First-principles data

| Formula | Symmetry | System | Theory | Remark | Theoretical band gap [eV] |
|---|---|---|---|---|---|
| monoclinic GaScN<sub>2</sub> | C2/m | - | HSE06 | - | 2.3 |
| orthorhombic BaAu<sub>2</sub>P<sub>4</sub> | Fddd | - | HSE06 | - | 0.7 |
| K2Ag2ThS4 | C2/m | - | r2SCAN+D4 | - | 1.9 |
| orthorhombic InGa<sub>3</sub>P<sub>2</sub>As<sub>2</sub> | Amm2 | - | optB88-vdW | doubtful: the gap is so narrow that the bands may be crossed or inverted | 0.1 |
| tetragonal YRu<sub>2</sub>Ga<sub>2</sub>C | P4/mmm | with the lattice vectors of YFe<sub>2</sub>Ga<sub>2</sub>C | r²SCAN | - | 0.0 |
| CaMgBiI | R-3m | - | HISS+SOC | - | 1.5 |
| orthorhombic TiSe | Pnma | - | AM05 | - | 0.0 |
| orthorhombic CrNi<sub>2</sub> | Cmcm | - | HSE06 | - | 0.0 |